The band of the O-H stretch of weakly hydrogen-bonded OH bonded to Si (one mode per cell) at the reacting site before the step O-SiMe3* + SiH(NMe2)3 → O-SiH(NMe2)2* + SiMe3(NMe2) (earlier: SiMe3(NMe2) binds at O-H and loses NMe2 as HNMe2) on alpha-cristobalite SiO2 (101) surface carrying 4.9 × 10¹⁴ single silanols/cm² (1.6 nm² cell) was studied in rev-vdW-DF2, where its average interatomic distance in the bonds that stretch equals 0.981 Å.

Within r2SCAN+rVV10, the band of the Al-O stretch of OH bonded to Al, Ga and In (mixed with the Ga-O stretch of O bonded to Al, Ga and In; 2 modes per cell) at the reacting site after the step O-H* + O-AlMe2* → (O)2AlMe* + CH4 (earlier: AlMe3 monomer binds at O-H and loses Me as CH4) on a-InGaZnO4 surface at a coverage of 6.9 OH/nm² (1.2 nm² cell) (remark: one small patch, and a learned potential made the glass; the product may have lower forms) is found to have an average interatomic distance in the bonds that stretch of 1.828 Å.

Within rev-vdW-DF2, the band of the N-H stretch of hydrogen-bonded NH2 bonded to Hf and Si (one mode per cell) at the reacting site before the step N-H* + N-HfCl3* → (N)2HfCl2* + HCl (earlier: HfCl4 binds at N-H and loses Cl as HCl) on β-Si3N4(0001) (NH2: 6.0 nm⁻², NH: 6.0 nm⁻²) (1.5 nm² cell) is found to have an average interatomic distance in the bonds that stretch of 1.036 Å.

The band of the antisymmetric W-F stretch of F bonded to Mo and W (the lower in wavenumber of 2 such; one mode per cell) at the reacting site before the step WF4* → WF3* + F* (earlier: WF6 dissociates at its bond to F, then the fragment gives F to the face) on pristine Mo(110) slab (1.1 nm² cell) was studied in PBEsol, where its average interatomic distance in the bonds that stretch equals 1.980 Å.

Within rev-vdW-DF2, the band of the O-H stretch of OH bonded to Hf and two Zr (one mode per cell) at the reacting site before the step O-H* + O-HfCl3* → (O)2HfCl2* + HCl (earlier: HfCl4 binds at O-H and loses Cl as HCl) on hydroxylated (-111)-oriented monoclinic ZrO2 surface with 4.5 × 10¹⁴ bridging OH/cm² (1.3 nm² cell) is found to have an average interatomic distance in the bonds that stretch of 0.978 Å.

Within PBEsol, the band of the antisymmetric C-H stretch of CH3 bonded to Si (2 modes per cell) at the reacting site after the step SiH3CH3(g) → SiH2CH3* + H* (at the two atoms of one dimer (bare Si and bare Si)) on clean Si0.5Ge0.5(001) (2 × 1) (2.5 nm² cell) (remark: the product may have lower forms) is found to have an average interatomic distance in the bonds that stretch of 1.103 Å.

Within r2SCAN+rVV10, the band of the W-C stretch of C bonded to O and W (2 modes per cell) at the reacting site before the step W(CO)5* → W(CO)4* + CO* (earlier: W(CO)6 dissociates at its bond to CO) on pristine Ru(0001) slab (1.0 nm² cell) is found to have an average interatomic distance in the bonds that stretch of 2.050 Å, a bond-parallel Cartesian force constant k∥ between the two bonded atoms of 7.5 eV/Å² and a proportion of the band due to the named motion of 42 %.

Within PBEsol, the band of the C-H stretch of CH3 bonded to two Rh (the higher in wavenumber of 2 such; one mode per cell) at the reacting site after the step OMe* → O* + CH3* (earlier: OMe is adsorbed alone) on pristine Rh(111) slab (1.0 nm² cell) (remark: the product may have lower forms) is found to have an average interatomic distance in the bonds that stretch of 1.106 Å.

The band of the Zn-O stretch of O bonded to Mo and Zn (2 modes per cell) at the reacting site after the step O-H* + MoO2Cl2 → O-MoO2Cl* + HCl on ZnO(0001) (wurtzite, hydroxylated, bridging OH 5.6/nm²) (1.1 nm² cell) was studied in PBEsol (remark: the slab has an unscreened polarization field; the product may have lower forms), where its average interatomic distance in the bonds that stretch equals 1.972 Å.

The band of the O-H stretch of OH bonded to two Al (one mode per cell) at the reacting site before the step O-SiMe3* + TiCl4 → O-TiCl3* + SiMe3Cl (earlier: SiMe3(NMe2) binds at O-H and loses NMe2 as HNMe2) on OH-terminated α-Al2O3(0001) with 15.3 bridging OH nm⁻² (1.4 nm² cell) was studied in PBEsol, where its average interatomic distance in the bonds that stretch equals 0.973 Å.

The band of the Ga-Cl stretch of Cl bonded to Ga (3 modes per cell) on GaN(0001), with three Cl for every four top Ga atoms (1.0 nm² cell) was studied in PBEsol (remark: the slab has an unscreened polarization field), where its average interatomic distance in the bonds that stretch equals 2.170 Å.

The band of the Ir-H stretch of IrH bonded to 9 Ir (one mode per cell) at the reacting site before the step Br* + H* → HBr (earlier: HBr dissociates at a bond to H) on pristine Ir(111) slab (1.0 nm² cell) was studied in r2SCAN+rVV10, where its average interatomic distance in the bonds that stretch equals 1.592 Å and its bond-parallel Cartesian force constant k∥ between the two bonded atoms equals 16.5 eV/Å².

Within r2SCAN+rVV10, the band of the N-C stretch of CH2 bonded to C and N (mixed with the N-C stretch of CH3 bonded to N; the higher in wavenumber of 2 such; 3 modes per cell) at the reacting site after the step Si-H* + Hf(NEtMe)4 → Si-Hf(NEtMe)3* + HNEtMe on H-saturated Si(100)-2×1 (two H per dimer, one on each Si) (1.2 nm² cell) (remark: the product may have lower forms) is found to have an average interatomic distance in the bonds that stretch of 1.453 Å, a bond-parallel Cartesian force constant k∥ between the two bonded atoms of 19.0 eV/Å² and a proportion of the band due to the named motion of 39 %.

The band of the antisymmetric Mo-O stretch of O bonded to In and Mo (one mode per cell) at the reacting site after the step MoO2Cl2 → MoO2Cl* + Cl* on bare InAs(110) (1.6 nm² cell) was studied in r2SCAN+rVV10 (remark: the product may have lower forms), where its average interatomic distance in the bonds that stretch equals 1.721 Å and its bond-parallel Cartesian force constant k∥ between the two bonded atoms equals 39.2 eV/Å².

The band of the Al-O stretch of OH bonded to Al (2 modes per cell) at the reacting site after the step O-H* + MoO2Cl2 → O-MoO2Cl* + HCl on (10-10) surface of AlN with one OH group bonded to each outermost aluminum and one hydrogen atom to each outermost nitrogen (0.9 nm² cell) was studied in r2SCAN+rVV10 (remark: the product may have lower forms), where its average interatomic distance in the bonds that stretch equals 1.730 Å, its bond-parallel Cartesian force constant k∥ between the two bonded atoms equals 19.8 eV/Å² and its proportion of the band due to the named motion equals 69 %.

The band of the C-C stretch of CH bonded to two C and Ru (mixed with the bend of CH bonded to two C and Ru; the higher in wavenumber of 2 such; 2 modes per cell) at the reacting site after the step RuCp2 → Ru(C5H5)* + C5H5* on pristine Ta(110) slab (1.2 nm² cell) was studied in PBEsol (remark: the product may have lower forms), where its average interatomic distance in the bonds that stretch equals 1.427 Å.

Within PBEsol, the band of the Sn-Cl stretch of Cl bonded to Sn (one mode per cell) at the reacting site after the step HfCl4 → HfCl3* + Cl* on clean rutile SnO2(110) (1.3 nm² cell) (remark: the product may have lower forms) is found to have an average interatomic distance in the bonds that stretch of 2.354 Å.